Computed values

Q: What does HSE give for La2Rh (space group R-3m, rhombohedral) (remark: doubtful: it includes the strain energy of another functional's geometry)?
A: The E_f is -0.69 eV per atom.

Q: What does GGA-PBEsol give for the (10-10) surface of Ag2PbMnCl6 (space group R-3) (7.7 Å film)?
A: The net magnetization is 0.50 Bohr magnetons per atom.

Task: estimate the GGA-PBEsol result for Ag substituting for Ti in C15 TiCo2 (space group Fd-3m) (1 in 16).
Answer: lattice constant a 6.557 Å, average distance from the dopant site to its 16 nearest neighbors 2.759 Å and relative change in mean atomic volume 0.180 %

Task: estimate the HSE result for a substitutional gallium impurity at the lead site (Ga_Pb) in PbRu2ZrO6 (space group R3, rhombohedral) (1 of 4 replaced).
Answer: average DOS within approximately ±0.4 eV of the Fermi level 0.049 states/eV per atom, spin polarisation of the electronic states near the Fermi level -98.64 %, net spin magnetisation per cell 7 μB and maximum atom-resolved spin moment 0.727 μB